First-principles data

| Formula | Space group | Case | Theory | Remark | Result |
|---|---|---|---|---|---|
| ordered In0.6Ga0.4As0.2Sb0.8 | Cm | - | DFT-PBEsol | without LO-TO splitting | maximum zone-center phonon frequency (no LO-TO splitting) 235 cm^-1 |
| SnInNi6Sc8 | P2/m | - | DFT (LDA) | - | average DOS within approximately ±0.4 eV of the Fermi level 0.727 states/eV per atom |
| In16Au2Ag3Ni3 | I222 | - | r2SCAN+rVV10 | - | average DOS within approximately ±0.4 eV of the Fermi level 0.402 states/eV per atom |
| BiSc6Se3(010) | P21/m | film thickness 5.8 Å | DFT-HSE06 | - | work function Φ 3.30 eV |
| Hf2GaN | R3m | (11-20) surface, 7.9 Å film | DFT-r2SCAN | - | average nearest-neighbour interatomic distance 2.279 angstrom; distance between the top and bottom atomic planes of the slab 6.404 angstrom; minimum interatomic distance 2.071 angstrom |
| V5Cr4Zn | P4/mmm | - | DFT-PBEsol | without LO-TO splitting | maximum zone-center phonon frequency (no LO-TO splitting) 344 cm^-1 |
| Ga5Ge | Cmmm | - | DFT-r2SCAN | - | lattice parameter a 4.783 angstrom; length of lattice vector b 11.77 angstrom; lattice parameter c 3.871 angstrom; density 6.422 g cm⁻³; average nearest-neighbour interatomic distance 2.753 angstrom; minimum interatomic distance 2.750 angstrom |
| CaLaNi4Ge2 | P-6m2 | (11-20) surface, 8.1 Å film | r2SCAN+rVV10 | doubtful | average DOS within approximately ±0.2 eV of the Fermi level 0.738 states/eV per atom |
| zinc gallate spinel | - | Nb-for-Zn substitution, site fraction 1/4 | r2SCAN+rVV10 | doubtful: the moment doesn't fit the electron count, so bands are partly filled on this k-mesh | M_tot per cell 2.116 μB; max. atomic spin moment ms 1.125 μB |
| FeMnSc2CGe2(010) | Cm | film thickness 5.5 Å | DFT (LDA) | - | magnetic moment per atom 0.33 μB/atom |
| AgPt2PdO6 | Cmmm | - | DFT-r2SCAN | - | average DOS within approximately ±0.4 eV of the Fermi level 0.343 states/eV per atom; mixing energy relative to Pt3AgO6 and Pd3AgO6 in the Cmmm structure -28.02 meV/atom |
| ilmenite nickel titanate(11-20) | - | film thickness 7.5 Å | HISS | not the ground state | ionisation energy 8.21 eV |
| famatinite Cu3SbS4 | I-42m | Ti substituting for Sb, 1 in 4 | DFT-PBEsol | - | average DOS within approximately ±0.4 eV of the Fermi level 0.398 states/eV per atom |
| SnPd6As | C2/m | - | BLYP | - | average DOS within approximately ±0.4 eV of the Fermi level 0.525 states/eV per atom |
| Zn2HgSeTe2 | Cm | I-for-Te substitution (site 3 of 4), dopant: I, 25% | DFT-HSE06 | - | calculated widest band gap in the vicinity of the Fermi level 0.299 eV; calculated ε(lowest unoccupied) − ε(highest occupied) 0.000 eV |
| Fe3SnGe | - | (10-11) film, about 8 Å thick (on the ordered crystal's own axes), with Os for the outermost Fe | DFT-HSE06 | - | average DOS within approximately ±0.2 eV of the Fermi level 0.367 states/eV per atom; spin polarization ratio near the Fermi energy -5.57 %; max. atomic spin moment ms 2.961 μB |
| PbSnS2 | Pmmm | neutral S vacancy (next to 6 Pb), 24-atom simulation cell | DFT-r2SCAN | - | average outward relaxation of the first-neighbor shell around the defect -0.087 angstrom; displacement d_max of the most displaced host atom 0.094 angstrom |
| ZnNiY2O6(11-20) | R-3 | film thickness 5.4 Å | HISS | doubtful: it includes the strain energy of another functional's geometry | E_surf 1.21 J m⁻² |
| Cd4Zn4Te3S5 | Cm | - | DFT-r2SCAN | doubtful: it includes the strain energy of another functional's geometry | mixing energy relative to CdZnTe2 and CdZnS2 in the P3m1 structure 33.25 meV/atom |
| PdV2 | Fd-3m | Co-for-Pd substitution, site fraction 1/8 | DFT-HSE06 | - | average DOS within approximately ±0.4 eV of the Fermi level 0.598 states/eV per atom; spin polarization ratio near the Fermi energy 0.71 %; max. atomic spin moment ms 2.288 μB |
| Y4Pd2Ag | R-3m | Cd substituting for Pd, 1 in 8 | DFT-PBEsol | - | average DOS within approximately ±0.4 eV of the Fermi level 0.878 states/eV per atom |
| B2 IrSc | Pm-3m | - | DFT-HSE06 | - | calculated bandgap 0.00 eV |
| GaInSrS4 | I222 | - | DFT (LDA) | - | calculated bandgap 2.41 eV |
| AuK3Se2 | R-3c | neutral K vacancy, 24-atom simulation cell | DFT-PBEsol | - | M_tot per cell 0.999 μB; max. atomic spin moment ms 0.077 μB |